Calculated properties

| compound | symmetry | method | shear modulus [GPa] | Young's modulus [GPa] |
|---|---|---|---|---|
| Bi4GeTe7 | P-3m1, No. 164 | r2SCAN meta-GGA | 15 | 37 |
| MoON | P-6m2, No. 187 | r2SCAN meta-GGA | 88 | 237 |
| Mo7N6 | R-3m, No. 166 | r2SCAN meta-GGA | 189 | 482 |
| Fe2Pd | Immm, No. 71 | r2SCAN meta-GGA | 41 | 115 |
| NaCl-type GeAs | - | DFT (PBEsol) | 49 | 124 |
| AgSi2BP4 | I-42m, No. 121 | r2SCAN meta-GGA | 70 | 175 |
| Ta4CN | P-3m1, No. 164 | r2SCAN meta-GGA | 136 | 351 |
| Al2SbTe | P4/mmm, No. 123 | r2SCAN meta-GGA | 42 | 103 |